DFT results

amorphous In-Ga-Zn oxide (In:Ga:Zn = 2:1:1), In atom (bonded to 5 O at 2.09 to 2.28 Å), defect-free, quenched sample 4 / r²SCAN (remark: such values missed their lab check, which had only other elements; a learned potential made the glass) / C_Q(¹¹⁵In): 209 MHz / EFG tensor asymmetry: 0.40
monoclinic HfO2 in P21/c, Al on Hf's site next to a vacancy of O, charge 0, spin 1/2, on the O site with 3 Hf at a mean 2.08 Å, about C1 symmetry, nucleus: O with 1 Al at 1.91 Å and 2 Hf at 2.03 to 2.05 Å, 3.69 Å from the atom with the most spin / r2SCAN on HSE06 geometries / nuclear quadrupole coupling constant of ¹⁷O: 0.62 MHz / N↑ − N↓ in the atom's Voronoi cell: 0.040 electrons
a-SiO2 (4.1 OH/nm²), tetrakis(tert-butoxo)hafnium adsorbed on a full inhibitor layer of acetic acid (bound by AcOH + OH* → C2H3O2* + H2O; 3.4 per nm²), 1.45 nm² supercell / ωB97M-V//r2SCAN+rVV10 (remark: not checked against measurements; one patch of a glass that a learned potential made; the slab has a lower form) / molecular adsorption energy (negative if bound): -1.35 eV
isolated neutral Ti–Pd atom pair, lowest electronic state found, unrestricted calculation / scalar-relativistic r2SCAN (remark: spin-contaminated, so the true ground state's may differ) / difference between the numbers of majority- and minority-spin electrons at 0.6 Å: 2
α-silicon nitride, lithium on the silicon site (Li_{Si}), at the 6c position, 4 × N at ⟨d⟩ = 1.74 Å / HSE (remark: the host's gap may be too narrow) / (0/−1) charge transition level above the VBM: 0.95 eV / (0/−1) charge transition level below the CBM: 5.18 eV / (−1/−3) charge transition level above the VBM: 2.67 eV / (−1/−3) charge transition level below the CBM: 3.46 eV
oxygen vacancy, low-density amorphous InGaZnO4, 4.75 g/cc, number of atoms: 168, sample index: 4 / HSE06 + transition-state theory with r2SCAN prefactors (remark: a learned potential made the glass; not checked against measurements; corrected for the glass's own relaxation) / log10 D (cm²/s) at 100 °C, q = +2: -21.1 / log10 D (cm²/s) at 200 °C, q = +2: -16.8 / log10 D (cm²/s) at 300 °C, q = +2: -14.1 / log10 D (cm²/s) at 400 °C, q = +2: -12.2
free-standing (110) slab of monoclinic (P21/c) ZrO2 with 7 cation layers, clean slab / HSE06 on r2SCAN+rVV10 geometries (remark: not checked against measurements; the k-mesh can miss a band edge) / IE (higher-E_vac face): 6.40 eV / ionization energy of the surface with the lower vacuum level: 6.34 eV / depth of the conduction band minimum below the higher of the two surface vacuum levels: 1.58 eV / electron affinity of the surface with the lower vacuum level: 1.52 eV / computed band gap (counting any surface states): 4.82 eV
gas-phase dissociation VO(OiPr)⁻ → VO + OiPr⁻ / ωB97M-V//ωB97X-D3(BJ) (remark: not checked against measurements) / ΔE_diss(0 K): 3.62 eV